Calculated properties

Q: What does PBEsol give for In4PAsSb2 (space group R3m) (remark: doubtful)?
A: The density of states N(E) averaged over approximately E$_F$ ± 0.4 eV is 0.068 states/eV per atom.